Simulation summary

Formula  Symmetry  Case  Method  Remark  Average volume per atom [Å³ per atom]
In₃Al₃Sb₂As₄  P3m1, no. 156  at 3 GPa  r2SCAN  -  27
Sn₂PtSe₆  P-3m1, no. 164  -  LDA  doubtful: it relaxed to a cell whose proportions differ from the given one's by over 8%  23
TiCu₅  Cmmm, no. 65  -  BEEF-vdW  -  13
TiCo₂Al₂  I4/mmm, no. 139  at 2 GPa  MACE-MPA-0 (machine-learned potential)  doubtful: it relaxed to a cell whose proportions differ from the given one's by over 8%  13